Calculated properties

Q: What does RPBE//r2SCAN+rVV10 give for HF/hydroxylated m-HfO<sub>2</sub>(001), θ(HF) = 7.6 nm⁻², bridging OH before adsorption 7.6 nm⁻² (1.05 nm² cell) (remark: a rebuilt layer, which a real surface needn't reach)?
A: The shift of the vacuum level from the unmodified surface (against the potential deep in the slab) is -0.26 eV.

Task: estimate the RPBE//r2SCAN+rVV10 result for initially bare rutile TiO2(110), after adsorbing 3.5 HCl per nm² (1.15 nm² cell) (remark: a rebuilt layer, which a real surface needn't reach; sensitive to the slab's thickness).
Answer: shift of the vacuum level from the unmodified surface (against the potential deep in the slab) 0.54 eV